compound; symmetry; theory; net spin moment [Bohr magnetons per atom]
Os₂TiSi; Fm-3m; r²SCAN; 0.00
K2Pb2O3; I213; PBE; 0.00